Computed values

Q: What does r2SCAN+D3(BJ) give for BiPTe2Br2 (space group Pm)?
A: The highest Γ-point phonon frequency of the simulation cell is 303.5 1/cm.

Task: estimate the r²SCAN result for Rb2MnPbS4 (space group I-42m) (remark: not the ground state).
Answer: highest Γ-point phonon frequency of the simulation cell 316.4 1/cm and maximum site-projected spin moment 4.385 Bohr magnetons

Task: estimate the PET-OMat-S (machine-learned potential) result for CdMg5Se6 (space group Cm).
Answer: highest Γ-point phonon frequency of the simulation cell 291.5 1/cm and ΔE_mix vs. F-43m CdSe and F-43m MgSe 0.136 meV/atom

Task: estimate the HSE result for Ca2SbAu (space group I4/mmm).
Answer: highest Γ-point phonon frequency of the simulation cell 196.0 1/cm

Task: estimate the r²SCAN result for ordered Si2.25Ge0.75N4 (space group P1).
Answer: highest Γ-point phonon frequency of the simulation cell 1033 1/cm and ΔE_mix vs. P31c Si3N4 and P31c Ge3N4 3.992 meV/atom

Q: What does r²SCAN give for half-Heusler LuNiSb (space group F-43m)?
A: The highest Γ-point phonon frequency of the simulation cell is 189.6 1/cm.

Q: What does GGA-PBEsol give for Ca2SnSe2S (space group Imm2)?
A: The highest Γ-point phonon frequency of the simulation cell is 229.7 1/cm and the ΔE_mix vs. Immm Ca2SnS3 and Immm Ca2SnSe3 is 7.544 meV/atom.

Task: estimate the r²SCAN result for Pb5Sn3Rh4 (space group P-43m).
Answer: highest Γ-point phonon frequency of the simulation cell 154.9 1/cm

Task: estimate the PET-OMat-S (machine-learned potential) result for MnPdSrSiGe (space group C2).
Answer: highest Γ-point phonon frequency of the simulation cell 350.9 1/cm and ΔE_mix vs. I-4m2 SrPdMnGe2 and I-4m2 SrPdMnSi2 1.165 meV/atom

Task: estimate the r²SCAN result for SnGa3AlSb2Te (space group Cm).
Answer: highest Γ-point phonon frequency of the simulation cell 322.7 1/cm and ΔE_mix vs. I-42m Ga4SnSb2Te and I-42m Al4SnSb2Te 0.857 meV/atom

Task: estimate the r2SCAN+D3(BJ) result for TeCl (space group C2/m).
Answer: highest Γ-point phonon frequency of the simulation cell 302.7 1/cm

Q: What does r²SCAN give for Cd3MnSe4 (space group P-42m) (at the lattice parameters of MnHg3Se4)?
A: The highest Γ-point phonon frequency of the simulation cell is 221.2 1/cm and the maximum site-projected spin moment is 4.462 Bohr magnetons.

Q: What does PET-OMat-S (machine-learned potential) give for Ni2AuCu (space group C2/m)?
A: The highest Γ-point phonon frequency of the simulation cell is 242.5 1/cm.

Q: What does r2SCAN+D3(BJ) give for ZrVBr6 (space group P-31m)?
A: The highest Γ-point phonon frequency of the simulation cell is 278.5 1/cm and the maximum site-projected spin moment is 2.512 Bohr magnetons.

Q: What does r²SCAN give for IrAsSe (space group P213)?
A: The highest Γ-point phonon frequency of the simulation cell is 279.3 1/cm.

Q: What does r²SCAN give for AuK3SeS (space group R3c)?
A: The highest Γ-point phonon frequency of the simulation cell is 338.1 1/cm and the ΔE_mix vs. R-3c K3AuSe2 and R-3c K3AuS2 is 1.818 meV/atom.

Q: What does r²SCAN give for Sn2SiGe (space group Imm2)?
A: The highest Γ-point phonon frequency of the simulation cell is 362.9 1/cm and the ΔE_mix vs. P-6m2 SnGe and P-6m2 SnSi is 3.041 meV/atom.

Task: estimate the HSE result for Au6Rb2SiGe (space group R3m).
Answer: highest Γ-point phonon frequency of the simulation cell 311.4 1/cm and ΔE_mix vs. R3m RbAu3Si and R3m RbAu3Ge -1.371 meV/atom

Q: What does MACE-MPA-0 (machine-learned potential) give for CuMgP (space group P4/nmm)?
A: The highest Γ-point phonon frequency of the simulation cell is 317.3 1/cm.

Q: What does MACE-MPA-0 (machine-learned potential) give for Ag2O (silver oxide) (space group P42/mnm)?
A: The highest Γ-point phonon frequency of the simulation cell is 376.4 1/cm.

Task: estimate the r²SCAN result for TaLa2NaS2O4 (space group P1).
Answer: highest Γ-point phonon frequency of the simulation cell 681.7 1/cm

Q: What does MACE-MPA-0 (machine-learned potential) give for BiSrK (space group P4/nmm)?
A: The highest Γ-point phonon frequency of the simulation cell is 128.1 1/cm.

Q: What does GGA-PBEsol give for ZnHg2SSe2 (space group Cm)?
A: The highest Γ-point phonon frequency of the simulation cell is 267.3 1/cm.

Task: estimate the MACE-MPA-0 (machine-learned potential) result for PdCuIn2 (space group P-3m1).
Answer: highest Γ-point phonon frequency of the simulation cell 185.2 1/cm